First-principles data

According to vdW-DF2, XeF2 adsorbed on TiN(111), with a full layer of NH in the places of the next N (coverage 1.08 per nm², reacted: split into Xe (unbound) and 2 × F (on Ti), 2 Xe-F bonds opened) (remark: not checked against measurements; an idealized termination) has a reactive adsorption energy from the gas (negative if exothermic) of -6.31 eV.
At the r2SCAN level, an O atom (bonded to 4 In; 3.47 Å from the defect) at interstitial H (charge +1; as a hydroxyl; nearest metals Zn at 2.2 Å, Zn at 2.5 Å, Zn at 2.5 Å, In at 2.7 Å and Zn at 3.1 Å) in a-In–Ga–Zn–O with cation ratio In:Ga:Zn = 1:1:2 (remark: such values missed their lab check; a learned potential made the glass) shows a quadrupole coupling C_Q of ¹⁷O of 1.96 MHz and a field-gradient asymmetry η of 0.86.
At the PBEsol ΔSCF on HSE06 geometries level, an N atom (bonded to 1 H at 1.01 Å and 3 Ga at 1.96 to 1.97 Å; bonded to the added H; 1.3 Å into the GaN from the interface at the N face (000-1) of GaN) at interstitial H (charge +1; 2.3 Å into the GaN from the interface at the N face (000-1) of GaN) in a stack of Al2O3 on GaN(0001) (remark: atoms' shifts narrowly missed their lab check; one small model of the interface; the glass has partly ordered) shows a core-level N 1s binding-energy shift (relative to the same atom without the defect) of 1.03 eV, an initial-state part of the N 1s shift (relative to the same atom without the defect) of 0.66 eV and a final-state (screening) part of the N 1s shift (relative to the same atom without the defect) of 0.37 eV.
According to optB88-vdW//rev-vdW-DF2, an adlayer of OH on Si-terminated Mo3Si(110) (1.35 nm² cell) (remark: not checked against measurements; the surface itself rearranges) has a mean formation energy per adsorbate (11.8 per nm², against H2O(g) and H2(g)) of -0.93 eV, a mean formation energy per adsorbate (14.8 per nm², against H2O(g) and H2(g)) of -0.83 eV and a mean formation energy per adsorbate (20.7 per nm², against H2O(g) and H2(g)) of -0.66 eV.
At the RPBE//r2SCAN+rVV10 level, the removal of one surface atom as SiCl2(g) on H-saturated Si(110) (one H bonded to each top Si atom) after 3.2 HCl per nm² have been adsorbed (A = 1.25 nm² per surface cell) (remark: not checked against measurements; a rebuilt layer, which a real surface needn't reach; an upper bound) shows a removal energy (at the easiest site found, with any ligands taken from the surface) of 0.80 eV.
According to r2SCAN+rVV10, polar orthorhombic (space group No. 29) ZrO2 co-substituted with La (3.12% of cation sites) and Y (3.12% of cation sites) plus compensating O-site vacancies (1.56% of O sites) (cell and ions relaxed to zero stress, single Zr30LaYO63 SQS cell) has an effective coordination number of O of 3.4 and a mean bond length of O of 2.149 Å.
According to ωB97X-D3(BJ), gaseous Pb(OH)2⁺ (doublet, cation of: dihydroxolead) has a Pb-O distance (center to ligand) of 2.162 Å and a O-Pb-O angle of 61 degrees.
According to a collision-limit estimate on CCSD(T)//PBE0-D3(BJ), the gas-phase reaction MnCp(C2Me2)(CO)2 → MnCp(C2Me2)(CO) + CO (C2Me2: 2-butyne) (remark: not checked against measurements; a ground state's spin is unsure) has a log10 of an upper bound on the high-pressure rate constant in s⁻¹ (200 °C) of 4.0, a log10 of an upper bound on the high-pressure rate constant in s⁻¹ (300 °C) of 6.7 and a log10 of an upper bound on the high-pressure rate constant in s⁻¹ (400 °C) of 8.5.